r²SCAN+U gives monoclinic AgMn6(P3O10)(P2O7)2 in P2_1/m a density of 3.83 g/cm³ and an energy above competing phases of 0 meV/atom.

hybrid DFT (HSE06) gives monoclinic C4H10N2S in P2_1/c a calculated band gap of 5.04 eV.